DFT results

When NbNiPd2 [Pmmn] is calculated with r²SCAN, the electronic density of states at the Fermi level N(EF) is 0.55 per eV per atom.
We ran r²SCAN on Li2Cu2TeO6 [C2/m] and found that its G-modulus is 48.1 GPa, its E-modulus is 120 GPa, its Poisson's coefficient ν is 0.24, its crystal density is 5.14 g/cc, its bulk modulus under hydrostatic loading is 69.5 GPa and its universal anisotropy is 2.0.
When Ba4ZrV3O12 [C2] is calculated with HSE, the calculated smallest valence-to-conduction band separation at the same k-point is 2.42 eV.
When HfMnAl5 [P4/mmm] is calculated with r²SCAN, the ρ × λ (worst axis) is 40.1 ×10⁻¹⁶ Ω m².
We ran r²SCAN on MnGaSi [I4/mmm] and found that its bulk modulus B0 is 153 GPa.
We ran r²SCAN on YCu5 [F-43m] and found that its EFG Vzz (Y) is 0.00 ×10²¹ V/m².
We ran r2SCAN+rVV10 on LaAgSb2 [P4/nmm] and found that its density of states at the Fermi energy including spin-orbit interaction is 0.16 per eV per atom.
When Li2PbMgCl6 [R3] is calculated with r2SCAN shifted to the HSE06 gap, the optical absorption edge at 1 μm⁻¹ (direct transitions only) is 5.20 eV, the calculated optical absorption onset relative to Eg is 0.03 eV, the optical absorption edge at 10 μm⁻¹ (direct transitions only) is 5.45 eV, the optical absorption coefficient for vertical transitions at a wavelength of 589 nm is 0.00 per μm and the theoretical maximum power conversion efficiency of a 0.5 μm thick solar cell from direct absorption is 0.0 %.
When W2NiPt8 [C2/m] is calculated with r²SCAN, the average QTAIM atomic volume of W is 12.6 Å^3, the average QTAIM atomic volume of Ni is 10.5 Å^3 and the average QTAIM atomic volume of Pt is 16.1 Å^3.
When Sc5PS4 [Immm] is calculated with r²SCAN, the reflectivity (450 nm) is 14 %, the reflectivity (550 nm) is 21 %, the reflectivity (633 nm) is 54 % and the reflectivity (650 nm) is 60 %.
When Cu3AsSe4 [I-42m] is calculated with r²SCAN, the CIELAB lightness L* is 65, the CIELAB a* is -1, the color parameter b* is -1 and the CIE 1976 a,b chroma is 2.
When Ca3RhC4 [C2/m] is calculated with r²SCAN, the volume-normalized absorption cross section of a small nanosphere in water (400–700 nm) is 15 μm²/μm³ and the volume-normalized absorption cross section of a small nanosphere in water (700–1350 nm) is 10 μm²/μm³.
We ran r2SCAN+rVV10 on KHgScBr6 [P-31c] and found that its average QTAIM atomic volume of K is 22.0 Å^3, its average QTAIM atomic volume of Hg is 21.1 Å^3, its average QTAIM atomic volume of Sc is 10.4 Å^3 and its average QTAIM atomic volume of Br is 39.8 Å^3.
When Sc5SnGe2 [I4/mcm] is calculated with r²SCAN, the magnetic moment is 0.12 Bohr magnetons per atom.
We ran r2SCAN+rVV10 on calcium hydride bromide (CaHBr) [P4/nmm] and found that its electron effective mass is 0.75 mₑ.
When NaLiTeSe3 [P2_1/m] is calculated with r2SCAN+rVV10, the average QTAIM atomic volume of Na is 9.4 Å^3, the average QTAIM atomic volume of Li is 3.7 Å^3, the average QTAIM atomic volume of Te is 22.6 Å^3 and the average QTAIM atomic volume of Se is 37.8 Å^3.
We ran r2SCAN+U on CrSnO4 [I-4m2] and found that its spin polarisation of the current is 100 %.
When Cs2MgCdBr6 [R-3m] is calculated with r2SCAN+rVV10, the volume is 32.5 Å3/atom.
When Na2Pb3PuSe6 [C2/m] is calculated with HSE, the calculated smallest valence-to-conduction band separation at the same k-point is 1.00 eV.
When NiRuCuGe [F-43m] is calculated with r²SCAN, the bare intraband plasma frequency ħω_p is 4.93 eV, the lowest plasmon energy is 8.38 eV, the quasi-static Q_LSPR (−ε1/ε2) at 633 nm is 0.11, the absorptance averaged over the solar spectrum in the opaque limit is 43 %, the luminous transmittance T_lum for a 10 nm thin film is 29 % and the interband ε2 averaged over 800–2500 nm is 33.
We ran r²SCAN on Ba4Zn3F14 [P-62m] and found that its bulk modulus B0 is 70 GPa.
We ran r2SCAN+U on Na2CoTiF8 [Cmmm] and found that its nearest-neighbour bond length d(Ti–F) is 1.86 Å, its nearest-neighbour bond length d(Co–F) is 1.88 Å and its nearest-neighbour bond length d(Na–F) is 2.19 Å.
When SrNi(PO4)2 [C2/m] is calculated with r2SCAN+U shifted to the HSE06 gap, the n∞ is 2.14, the ε_inf is 4.58, the RI at 589 nm is 2.41, the long-wavelength refractive-index anisotropy is 0.189, the Δn at 589 nm is 0.377 and the optical absorption edge at 1 μm⁻¹ (direct transitions only) is 2.52 eV.
When Tl2ZrBr6 [R-3] is calculated with r2SCAN+rVV10, the volume is 31.7 Å3/atom.